Simulation summary

Compound, Space group, System, Theory, Remark, Work function φ [eV]
NbSeTe, P63mc, "sheet, 5 layers", PBE+rVV10L, doubtful, 5.1
ZrTi2N3, Immm, "(010) surface, 8.7 Å film", GGA-PBEsol, -, 2.6
CuBr2, "C2/m, monoclinic", "two-dimensional (2D) nanosheet, 4-layer slab", r2SCAN meta-GGA, -, 6.2
Ti2PtPdSi2(100) surface, "Pmn2_1, orthorhombic", 7.6 Å thin film, r²SCAN+rVV10, -, 4.6